First-principles data

| formula | space group | system | method | result |
|---|---|---|---|---|
| Cr8V3O18 | #1 | - | HSE06 | net magnetic moment μ 0.0 Bohr magnetons per atom |
| ordered In0.5Ga0.5Sb | #122 | (101) surface | r²SCAN | γ_surf 0.6 J/m² |
| ScO | Fm-3m | - | GGA-PBEsol | theoretical density 4.72 g/cc; formation energy with respect to competing phases 13 meV/atom; D(EF) 0.44 per eV per atom |
| LaGd5Al6O18 | P321 | interstitial H | r²SCAN | ΔV on adding one H atom 7.3 Å³; ΔM_tot of the cell on adding one H atom -0.29 μ_B |